crystal; case; theory; remark; log10(r/s⁻¹) per free site from the gas at 1 Torr and 100 °C; log10(r/s⁻¹) per free site from the gas at 1 Torr and 200 °C; log10(r/s⁻¹) per free site from the gas at 1 Torr and 300 °C; log10(r/s⁻¹) per free site from the gas at 1 Torr and 400 °C
SiO2(101) (α-cristobalite, 4.9 single silanols/nm²); "reaction O-SiCl3* + H2O2 → O-SiCl2(OOH)* + HCl (co-reactant's ligand exchange; following O-H* + SiCl4 → O-SiCl3* + HCl; the grafted Si is bonded to one O of the surface), 1.63 nm² supercell"; transition-state theory on RPBE//r²SCAN+rVV10; r2SCAN+rVV10 missed its lab check on barriers; -13.4; -10.7; -8.8; -7.5